| Formula | Space group | System | Functional | Remark | Defect formation energy [eV] |
|---|---|---|---|---|---|
| NbWIrO₉ | P3, No. 143 | Hᵢ⁰ center, supercell size: 36 atoms, reference: pure elements | LDA | doubtful: it includes the strain energy of another functional's geometry | -2.04 |
| Au₉Ag₂Sn | P4/mmm, No. 123 | Sn_Ag⁰ center, supercell size: 24 atoms, reference: pure elements | r2SCAN | doubtful | 0.29 |
| PdNiGe | P4/nmm, No. 129 | Ge_Pd⁰ center, supercell size: 24 atoms, reference: pure elements | r2SCAN | - | 2.65 |
| Sc₃SiSe₂ | C2/c, No. 15 | V_Sc⁰ center (site 1 of 2), supercell size: 36 atoms, reference: pure elements | PBEsol | doubtful | 3.17 |
| HfCrPt₆ | P4/mmm, No. 123 | Cr_Pt⁰ center (next to 4 Hf and 8 Pt), supercell size: 32 atoms, reference: pure elements | r2SCAN | - | 0.86 |
| Co₃NiGe₈ | C2, No. 5 | Co_Ge⁰ center (site 1 of 4), supercell size: 36 atoms, reference: pure elements | MACE-MPA-0 (machine-learned potential) | - | 0.81 |
| Mg3PtPd2Zn3 | P-62m | neutral O interstitial, 27-atom cell, from the pure elements | r2SCAN | - | -2.53 |
| TiVO3 | R3c | neutral O vacancy, 40-atom cell, from the pure elements | r2SCAN | doubtful | 6.15 |
| InGa2N2As | P3m1 | neutral Ga vacancy (next to 4 N), 48-atom cell, from the pure elements | r²SCAN+D4 | doubtful | 3.79 |
| Cd₅ZnS₄Se₂ | P3m1, No. 156 | V_S⁰ center (site 4 of 4), supercell size: 36 atoms, reference: pure elements | PET-OMat-S (machine-learned potential) | - | 2.64 |
| Ga₄AlBP₆ | P3m1, No. 156 | Al_B⁰ center, supercell size: 48 atoms, reference: pure elements | PBEsol | - | -1.99 |
| Au2InAl3 | P-4m2 | neutral Au interstitial, 24-atom cell, from the pure elements | r²SCAN+D3(BJ) | doubtful: it includes the strain energy of another functional's geometry | 0.80 |
| KTaO₃ | C2/m, No. 12 | V_O⁰ center (site 2 of 3), supercell size: 30 atoms, reference: pure elements | r²SCAN+rVV10 | - | 6.93 |
| Pd₁₂AuSn₃ | P4/mmm, No. 123 | V_Pd⁰ center (site 2 of 5), supercell size: 32 atoms, reference: pure elements | MACE-MPA-0 (machine-learned potential) | - | 1.21 |
| RbGaBiH | P3m1, No. 156 | V_H⁰ center, supercell size: 36 atoms, reference: pure elements | BEEF-vdW | doubtful: it includes the strain energy of another functional's geometry | 0.54 |
| Pt5SnSb | P4/mmm | neutral Pt vacancy (12-fold site), 28-atom cell, from the pure elements | PBEsol | - | 0.11 |
| Pb₂AsI | R3m, No. 160 | Hᵢ⁰ center, supercell size: 28 atoms, reference: pure elements | GAM | doubtful: it includes the strain energy of another functional's geometry | 0.72 |
| SrCu₂Al₃ | Cmcm, No. 63 | V_Al⁰ center (7-fold site), supercell size: 24 atoms, reference: pure elements | PBEsol | - | 1.83 |
| Si₇C₄Ge₃ | P1, No. 1 | Liᵢ⁰ center, supercell size: 28 atoms, reference: pure elements | r2SCAN | - | 1.01 |
| Mg2RhIn3 | Pmma | neutral Mg-on-Rh antisite, 24-atom cell, from the pure elements | r2SCAN | doubtful | 2.23 |
| In4P3As | Pmm2 | neutral In vacancy (next to 1 As and 3 P), 32-atom cell, from the pure elements | PBEsol | - | 4.07 |
| BeSnPAs | Cc, No. 9 | V_P⁰ center, supercell size: 32 atoms, reference: pure elements | HSE06 | doubtful: it includes the strain energy of another functional's geometry | 2.36 |
| GaAl₇P₃As₅ | Pm, No. 6 | V_Al⁰ center (site 7 of 7), supercell size: 32 atoms, reference: pure elements | HSE06 | doubtful: it includes the strain energy of another functional's geometry | 5.29 |
| AgNi₅Te₈ | I-4m2, No. 119 | V_Te⁰ center (next to 1 Ag and 3 Ni), supercell size: 28 atoms, reference: pure elements | r2SCAN | - | 0.74 |